First-principles data

We ran LAK on r2SCAN geometries on an O atom (bonded to 1 In and 2 Ga; to 1 In and 3 Ga without the defect; 2.55 Å from the defect) at an O vacancy holding two H (charge 0; as two H on metals; the missing O was bonded to 3 Ga; nearest metals Ga at 1.8 Å, Ga at 2.0 Å, Ga at 2.4 Å, Ga at 2.8 Å and Zn at 3.2 Å) in amorphous In-Ga-Zn oxide (In:Ga:Zn = 1:4:1) (remark: such values missed their lab check; a learned potential made the glass) and found that its electric quadrupole coupling constant C_Q of the O-17 nucleus is 3.59 MHz.
When an O atom (bonded to 1 In, 1 Ga and 2 Zn; 3.17 Å from the defect) at an O vacancy holding one H (charge -1; as H on metal; the missing O was bonded to 2 In and 1 Zn; nearest metals In at 1.6 Å, In at 1.8 Å, Zn at 2.2 Å, Zn at 2.6 Å and In at 3.4 Å) in low-density amorphous InGaZnO4 (5.24 g/cm³) is calculated with HSE06 on r2SCAN geometries (remark: such values missed their lab check; a learned potential made the glass; metals trap two of the electrons, and in HSE06 such forms are almost never as stable as charge +1), the electric quadrupole coupling constant C_Q of the O-17 nucleus is 3.26 MHz.
When an O atom (bonded to 1 In and 2 Ga at 1.80 to 2.19 Å) in amorphous 2:1:3 indium-gallium-zinc oxide (defect-free, quenched sample 1) is calculated with r2SCAN (remark: such values missed their lab check; a learned potential made the glass; the sign means little, as η is near 1), the electric quadrupole coupling constant C_Q of the O-17 nucleus is 4.30 MHz and the quadrupolar asymmetry is 0.90.
We ran r2SCAN with semicore states on an O atom (bonded to 3 In and 1 Zn at 2.08 to 2.26 Å) in amorphous 3:1:2 indium-gallium-zinc oxide (defect-free, quenched sample 3) (remark: such values missed their lab check; a learned potential made the glass) and found that its electric quadrupole coupling constant C_Q of the O-17 nucleus is -2.73 MHz.
When an O atom (of a hydroxyl; neighbours In at 2.14 Å (which has 6 O), In at 2.17 Å (6 O), In at 2.20 Å (5 O); H at 1.044 Å; 1.04 Å from the defect) at interstitial H (charge +1; as a hydroxyl; nearest metals In at 2.5 Å, In at 2.6 Å, In at 2.7 Å, In at 2.7 Å and In at 2.7 Å) in In2O3 in the amorphous state is calculated with HSE06 on r2SCAN geometries (remark: such values missed their lab check; a learned potential made the glass; the sign means little, as η is near 1), the electric quadrupole coupling constant C_Q of the O-17 nucleus is 2.82 MHz and the quadrupolar asymmetry is 0.97.
When an O atom (bonded to 1 In and 2 Ga at 1.84 to 2.31 Å) in amorphous 2:1:1 indium-gallium-zinc oxide (defect-free, quenched sample 5) is calculated with LAK on r2SCAN geometries (remark: such values missed their lab check; a learned potential made the glass), the electric quadrupole coupling constant C_Q of the O-17 nucleus is 3.94 MHz.
When an O atom (bonded to 3 In and 1 Ga at 1.95 to 2.25 Å) in amorphous 3:1:1 indium-gallium-zinc oxide (defect-free, quenched sample 4) is calculated with r2SCAN (remark: such values missed their lab check; a learned potential made the glass), the electric quadrupole coupling constant C_Q of the O-17 nucleus is 2.53 MHz and the quadrupolar asymmetry is 0.48.
When an O atom (bonded to 2 Ga and 1 Zn at 1.83 to 1.96 Å) in non-crystalline Ga-Zn oxide of metal composition Ga:Zn = 1:2 (defect-free, quenched sample 2) is calculated with r2SCAN with semicore states (remark: such values missed their lab check; a learned potential made the glass), the electric quadrupole coupling constant C_Q of the O-17 nucleus is 5.83 MHz.
When an O atom (bonded to 1 Ga and 3 Zn; 3.00 Å from the defect) at interstitial H (charge -1; as a hydroxyl; nearest metals Zn at 2.5 Å, In at 2.6 Å, Zn at 2.6 Å, Zn at 2.9 Å and Zn at 3.0 Å) in amorphous In-Ga-Zn oxide (In:Ga:Zn = 1:1:2) is calculated with LAK on r2SCAN geometries (remark: such values missed their lab check; a learned potential made the glass; it may ionize in a larger cell; metals trap two of the electrons, and in HSE06 such forms are almost never as stable as charge +1; includes a lasting rearrangement of the glass), the electric quadrupole coupling constant C_Q of the O-17 nucleus is -0.94 MHz.
We ran r2SCAN on an O atom (bonded to 3 In and 1 Zn; 3.08 Å from the defect) at interstitial H (charge -1; as H on metal; nearest metals In at 1.9 Å, In at 2.0 Å, Zn at 3.1 Å, Zn at 3.3 Å and Zn at 3.5 Å) in amorphous 2:1:2 indium-gallium-zinc oxide (remark: such values missed their lab check; a learned potential made the glass; usually not the lowest form at this charge; includes a lasting rearrangement of the glass) and found that its electric quadrupole coupling constant C_Q of the O-17 nucleus is -1.71 MHz and its quadrupolar asymmetry is 0.50.
We ran r2SCAN on an O atom (bonded to 2 In and 2 Zn; 2.33 Å from the defect) at interstitial H (charge +1; as a hydroxyl; nearest metals Zn at 2.5 Å, In at 2.6 Å, In at 2.6 Å, Zn at 2.6 Å and Zn at 2.9 Å) in amorphous In-Zn oxide (In:Zn = 1:1) (remark: such values missed their lab check; a learned potential made the glass; includes a lasting rearrangement of the glass) and found that its electric quadrupole coupling constant C_Q of the O-17 nucleus is 2.66 MHz and its quadrupolar asymmetry is 0.51.
We ran r2SCAN on an O atom (bonded to 3 In and 1 Ga; 3.50 Å from the defect) at an O vacancy (charge +2; the missing O was bonded to 3 In; nearest metals In at 2.3 Å, In at 2.4 Å, In at 2.5 Å, In at 2.8 Å and Ga at 3.7 Å) in non-crystalline In-Ga oxide of metal composition In:Ga = 3:1 (remark: such values missed their lab check; a learned potential made the glass) and found that its electric quadrupole coupling constant C_Q of the O-17 nucleus is 0.71 MHz and its quadrupolar asymmetry is 0.82.
We ran LAK on r2SCAN geometries on an O atom (bonded to 2 In and 2 Ga; 3.70 Å from the defect) at an O vacancy (charge +2; the missing O was bonded to 1 In and 2 Ga; nearest metals Ga at 2.1 Å, In at 2.1 Å, Ga at 2.2 Å, Ga at 2.6 Å and Ga at 3.4 Å) in non-crystalline In-Ga oxide of metal composition In:Ga = 1:2 (remark: such values missed their lab check; a learned potential made the glass; includes a lasting rearrangement of the glass; the sign means little, as η is near 1) and found that its electric quadrupole coupling constant C_Q of the O-17 nucleus is -1.47 MHz.
We ran LAK on r2SCAN geometries on an O atom (bonded to 4 In; 3.10 Å from the defect) at interstitial H (charge +1; as a hydroxyl; nearest metals Zn at 2.2 Å, In at 2.5 Å, In at 2.5 Å, Zn at 2.7 Å and In at 2.8 Å) in non-crystalline In-Zn oxide of metal composition In:Zn = 5:1 (remark: such values missed their lab check; a learned potential made the glass) and found that its electric quadrupole coupling constant C_Q of the O-17 nucleus is 1.72 MHz.
We ran HSE06 on r2SCAN geometries on an O atom (bonded to 1 Ga and 3 Zn; 3.05 Å from the defect) at an O vacancy (charge +2; the missing O was bonded to 4 Zn; nearest metals Zn at 2.2 Å, Zn at 2.3 Å, Zn at 2.5 Å, Zn at 2.6 Å and Zn at 2.7 Å) in amorphous In-Ga-Zn oxide (In:Ga:Zn = 1:3:6) (remark: such values missed their lab check; a learned potential made the glass) and found that its electric quadrupole coupling constant C_Q of the O-17 nucleus is 3.83 MHz.
We ran HSE06 on r2SCAN geometries on an O atom (bonded to 3 Ga and 1 Zn; 2.59 Å from the defect) at an O vacancy holding one H (charge -1; as H on metal; the missing O was bonded to 3 Ga; nearest metals Ga at 1.5 Å, Ga at 1.7 Å, Ga at 2.1 Å, Ga at 3.2 Å and Ga at 3.4 Å) in non-crystalline Ga-Zn oxide of metal composition Ga:Zn = 5:1 (remark: such values missed their lab check; a learned potential made the glass; metals trap two of the electrons, and in HSE06 such forms are almost never as stable as charge +1) and found that its electric quadrupole coupling constant C_Q of the O-17 nucleus is 1.41 MHz.
When an O atom (bonded to 3 In at 2.06 to 2.09 Å) in non-crystalline In-Zn oxide of metal composition In:Zn = 1:2 (defect-free, quenched sample 2) is calculated with r2SCAN (remark: such values missed their lab check; a learned potential made the glass), the electric quadrupole coupling constant C_Q of the O-17 nucleus is 5.23 MHz and the quadrupolar asymmetry is 0.20.
We ran LAK on r2SCAN geometries on an O atom (bonded to 1 In and 3 Zn at 2.01 to 2.12 Å) in amorphous In-Ga-Zn oxide (In:Ga:Zn = 1:1:4) (defect-free, quenched sample 2) (remark: such values missed their lab check; a learned potential made the glass) and found that its electric quadrupole coupling constant C_Q of the O-17 nucleus is 2.76 MHz.
We ran r2SCAN on an O atom (bonded to 2 In and 2 Ga; 2.96 Å from the defect) at an O vacancy holding two H (charge +2; as one H on metal and a hydroxyl; the missing O was bonded to 2 In, 1 Ga and 1 Zn; nearest metals Ga at 1.8 Å, In at 2.2 Å, Zn at 2.5 Å, In at 2.5 Å and In at 3.6 Å) in amorphous 2:3:1 indium-gallium-zinc oxide (remark: such values missed their lab check; a learned potential made the glass) and found that its electric quadrupole coupling constant C_Q of the O-17 nucleus is 3.97 MHz and its quadrupolar asymmetry is 0.71.
We ran HSE06 on r2SCAN geometries on an O atom (of a hydroxyl; neighbours In at 2.12 Å (which has 6 O), In at 2.12 Å (5 O); H at 0.992 Å; 0.99 Å from the defect) at interstitial H (charge -1; as a hydroxyl; nearest metals In at 2.6 Å, In at 2.6 Å, In at 2.6 Å, In at 2.7 Å and In at 3.4 Å) in amorphous 10:1:1 indium-gallium-zinc oxide (remark: such values missed their lab check; a learned potential made the glass; it may ionize in a larger cell; metals trap two of the electrons, and in HSE06 such forms are almost never as stable as charge +1) and found that its electric quadrupole coupling constant C_Q of the O-17 nucleus is 7.04 MHz and its quadrupolar asymmetry is 0.44.
When an O atom (bonded to 1 In and 2 Ga; 3.54 Å from the defect) at an O vacancy (charge 0; the missing O was bonded to 2 In and 1 Ga; nearest metals In at 1.8 Å, In at 2.3 Å, Ga at 3.0 Å, Ga at 3.1 Å and Ga at 3.3 Å) in non-crystalline In-Ga oxide of metal composition In:Ga = 1:1 is calculated with HSE06 on r2SCAN geometries (remark: such values missed their lab check; a learned potential made the glass), the electric quadrupole coupling constant C_Q of the O-17 nucleus is 6.14 MHz.
When an O atom (bonded to 2 In, 1 Ga and 1 Zn at 2.02 to 2.31 Å) in amorphous 1:3:2 indium-gallium-zinc oxide (defect-free, quenched sample 1) is calculated with HSE06 on r2SCAN geometries (remark: such values missed their lab check; a learned potential made the glass), the electric quadrupole coupling constant C_Q of the O-17 nucleus is 3.33 MHz.
When an O atom (bonded to 3 Ga at 1.84 to 1.96 Å) in amorphous 2:2:1 indium-gallium-zinc oxide (defect-free, quenched sample 1) is calculated with r2SCAN with semicore states (remark: such values missed their lab check; a learned potential made the glass), the electric quadrupole coupling constant C_Q of the O-17 nucleus is 5.17 MHz.
When an O atom (bonded to 3 Ga; 2.40 Å from the defect) at an O vacancy (charge 0; the missing O was bonded to 4 Ga; nearest metals Ga at 1.4 Å, Ga at 2.0 Å, Ga at 2.1 Å, Ga at 2.2 Å and Ga at 3.4 Å) in Ga2O3 in the amorphous state is calculated with r2SCAN (remark: such values missed their lab check; a learned potential made the glass), the electric quadrupole coupling constant C_Q of the O-17 nucleus is 4.71 MHz and the quadrupolar asymmetry is 0.88.